Simulation summary

Compound; Space group; Case; Functional; Remark; Result; experiment
hcp nickel; -; (0001) plane strained biaxially by +3%, remaining dimensions unchanged; EAM (force field); -; lowest optical phonon at the zone centre (negative if imaginary) 141.6 cm⁻¹; -
AgCuCl2; P3m1; (0001) plane strained biaxially by +3.6%, remaining dimensions unchanged; AM05; -; lowest optical phonon at the zone centre (negative if imaginary) 25.52 cm⁻¹; -
Pb2YNbO6; Fm-3m; in the Ba2YNbO6 lattice; DFT-PBEsol; doubtful; lowest optical phonon at the zone centre (negative if imaginary) -183.4 cm⁻¹; -
TaVN2; P-6m2; (0001) plane strained biaxially by +2%, remaining dimensions unchanged; DFT (r2SCAN); -; lowest optical phonon at the zone centre (negative if imaginary) 208.9 cm⁻¹; -
wurtzite magnesium telluride; -; +0.75% biaxial strain parallel to (0001); DFT-PBE; -; lowest optical phonon at the zone centre (negative if imaginary) 39.88 cm⁻¹; -
Pt2AgCu; Fm-3m; -; PET-OMat-S (machine-learned potential); -; lowest optical phonon at the zone centre (negative if imaginary) 96.40 cm⁻¹; -
CsLiO; Cmcm; -; DFT-PBEsol; -; "lowest optical phonon at the zone centre (negative if imaginary) 55.42 cm⁻¹; mean electronic relative permittivity 3.078; long-wavelength refractive index (mean over directions) 1.754"; -
1T-HfS2; P-3m1; -2% biaxial strain in the (0001) plane; PBE+D3(BJ); -; "lowest optical phonon at the zone centre (negative if imaginary) 154.3 cm⁻¹; mean electronic relative permittivity 9.803; long-wavelength refractive index (mean over directions) 3.131"; "unstrained HfS2 (CdI2 type, P-3m1): electronic permittivity = 6.2 (in the basal plane, 298 K, infrared reflectance); unstrained HfS2 (P-3m1): refractive index = 2.49"